DFT results

Task: estimate the DFT-HSE06 result for the (100) surface of YAuO in P4/nmm (7.6 Å film).
Answer: calculated lowest direct band-gap energy E_dir 0.880 eV

Task: estimate the DFT-HSE06 result for the (001) face of Rb₂VSe₅ in C2, monoclinic (d_slab = 14.8 Å) (remark: not the ground state).
Answer: largest local spin magnetic moment μ_spin 0.153 Bohr magnetons

Task: estimate the PET-MAD-S 1.6 (machine-learned potential) result for the (110) face of YRuRhSn in F-43m, cubic (d_slab = 9.2 Å).
Answer: surface energy σ 1.44 J m⁻²

Q: What does PET-OMat-S (machine-learned potential) give for a substitutional aluminum impurity at the tin site (Al(Sn)) in Hf₄SnC₂Bi in P-6m2, hexagonal (1 out of 4)?
A: The energy of substitution is 0.29 eV.

Task: estimate the DFT-PBEsol result for neutral antisite chlorine on the sulfur sublattice (Cl(S)) in Hg₃ZrS₂Cl₆ in P2₁/c, monoclinic (cell size N_atoms = 48).
Answer: average nearest-neighbor outward relaxation at the defect site 0.163 Å and maximum atomic displacement in the host lattice 0.594 Å

Task: estimate the r2SCAN+rVV10 result for In3Bi2SbS6 in Cm.
Answer: formation energy per atom -0.43 eV atom⁻¹

Task: estimate the rVV10 result for InBi₂Te₄ in R-3m, rhombohedral.
Answer: formation energy per atom -0.23 eV atom⁻¹

Q: What does DFT-r2SCAN give for KRbLi2Te2 in P4mm?
A: The mean atomic volume is 31.4 Å^3/atom.

Task: estimate the DFT-r2SCAN result for a substitutional platinum impurity at the tantalum site (Pt(Ta)) in Ta₂Si in I4/mcm, tetragonal (1 out of 16).
Answer: near-Fermi-level density of states (DOS, window half-width ≈ 0.4 eV) 0.523 states/eV per atom

Q: What does DFT-PBEsol give for a neutral Pt vacancy (site 6 of 7) in Pt13Ag3 in Amm2 (32-atom cell)?
A: The near-Fermi-level density of states (DOS, window half-width ≈ 0.4 eV) is 1.228 states/eV per atom.

Q: What does DFT (LDA) give for the (110) face of V₃Ru in Fm-3m, cubic (d_slab = 10.4 Å)?
A: The near-Fermi-level density of states (DOS, window half-width ≈ 0.2 eV) is 1.030 states/eV per atom.

Task: estimate the DFT-PBEsol result for a substitutional lead impurity at the vanadium site (Pb(V)) in YVO₄ in I4₁/amd, tetragonal (1 out of 6).
Answer: energy of substitution 9.54 eV

Q: What does DFT (LDA) give for a substitutional cadmium impurity at the lead site (Cd(Pb)) (3-fold site) in Pb₃O₄ in P4₂/mbc, tetragonal (1 out of 12) (remark: doubtful: it includes the strain energy of another functional's geometry)?
A: The energy of substitution is 0.91 eV.

Q: What does mTASK give for Te substituting for Cl in Cs2CaCl2I2 in I4/mmm (1 in 10)?
A: The total spin moment ms of the cell is 0.999 Bohr magnetons and the largest local spin magnetic moment μ_spin is 0.482 Bohr magnetons.

Q: What does HISS give for the (010) face of Ca₆PdAu₅ in Cmmm, orthorhombic (d_slab = 22.6 Å)?
A: The calculated bandgap is 0.00 eV.

Q: What does rVV10 give for PbCdBr₂I₂ in P-1, triclinic (remark: doubtful: it relaxed to a cell whose proportions differ from the given one's by over 8%)?
A: The mean atomic volume is 36.1 Å^3/atom.

Q: What does DFT-r2SCAN give for a neutral Nb-on-Na antisite in Na3NbSe4 in I-43m (32-atom cell)?
A: The total spin moment ms of the cell is 2 Bohr magnetons and the largest local spin magnetic moment μ_spin is 1.204 Bohr magnetons.

Task: estimate the PET-OMAD-S+D3(BJ) (machine-learned potential) result for RbLi2InCl6 in R-3 (remark: without LO-TO splitting).
Answer: highest Γ-point phonon frequency 329 1/cm

Q: What does optPBE-vdW give for the (001) face of Mg₅Pt₆In in Immm, orthorhombic (d_slab = 6.3 Å)?
A: The surface energy σ is 1.51 J m⁻².

Task: estimate the PET-OMAD-S (machine-learned potential) result for Rh substituting for Al in purple plague (AuAl2) in Fm-3m (1 in 32).
Answer: energy of substitution 0.91 eV

Task: estimate the r2SCAN+D4 result for the (100) face of Rb₃AuI₂ in I4/mmm, tetragonal (d_slab = 10.2 Å).
Answer: ionisation energy 5.01 eV

Q: What does DFT-PBEsol give for Ta₄N₅ in I4/m, tetragonal?
A: The mean atomic volume is 11.0 Å^3/atom.

Q: What does DFT-PBEsol give for a substitutional silver impurity at the copper site (Ag(Cu)) in MoNiCuAl in P4mm, tetragonal (12.5% Ag-doped)?
A: The unit-cell parameter a is 2.707 Å, the cell length c is 6.965 Å, the doped-site bond distance d_avg, averaged over the 12 nearest neighbours is 2.705 Å and the ΔV_atom/V_atom is 1.488 %.

Q: What does OFR2 give for Hg substituting for Zn (site 3 of 4) in Zn4S3Se in R3m (1 in 16) (remark: doubtful: it includes the strain energy of another functional's geometry)?
A: The energy of substitution is 1.53 eV.

Task: estimate the PET-OMat-S (machine-learned potential) result for Cr₂Hf₂C₃ in C2/m, monoclinic.
Answer: Voigt–Reuss–Hill shear modulus 140.8 GPa, Young's modulus E in the Hill approximation 350.0 GPa, isotropic Poisson ratio (VRH) 0.243, longitudinal sound speed in the polycrystalline material 6.398 km s⁻¹, shear sound speed (polycrystalline) 3.727 km s⁻¹ and ΘD (elastic) 543.2 K

Task: estimate the HSE06+D3(BJ) result for a substitutional arsenic impurity at the tellurium site (As(Te)) (site 1 of 3) in Ga₈Te₃Se₅ in Pm, monoclinic (1 out of 6).
Answer: calculated largest gap near EF 1.219 eV and calculated HOMO-LUMO gap 0.000 eV

Q: What does DFT-HSE06 give for the neutral ruthenium vacancy (V(Ru)) (next to 6 La and 3 Mg) in MgLaRu in P31m, trigonal (pure-element reservoirs, 27-atom supercell) (remark: doubtful: it includes the strain energy of another functional's geometry)?
A: The formation energy E_f is -0.36 eV.

Q: What does PET-OMat-S (machine-learned potential) give for SnGe₄Si in I-4m2, tetragonal?
A: The mean atomic volume is 25.2 Å^3/atom.

Q: What does MS-PBEl give for the (010) face of GaAl₃N₂P₂ in Cm, monoclinic (d_slab = 3.5 Å)?
A: The calculated bandgap is 2.81 eV.

Task: estimate the PBEsol+D3 result for the (110) face of Ga-III (d_slab = 6.0 Å) (remark: doubtful).
Answer: near-Fermi-level density of states (DOS, window half-width ≈ 0.2 eV) 0.444 states/eV per atom

Q: What does DFT-r2SCAN give for TiNb₂C in P6₃/mmc, hexagonal?
A: The calculated bandgap is 0.00 eV.

Task: estimate the HISS+SOC result for the (001) surface of Sc4BBi2 in I4/mmm (22.4 Å film) (remark: doubtful: it includes the strain energy of another functional's geometry).
Answer: surface energy σ 0.55 J m⁻²